DFT results

PBE run on WAu3 (space group Fm-3m) finished: V/N = 17 Å³/atom